Calculated properties

Task: estimate the DFT-PBEsol result for Ba3In2O6 [I4/mmm, tetragonal] (-0.8% biaxial strain in the (001) plane) (remark: doubtful).
Answer: optical reflectance for 589 nm light 13.32 %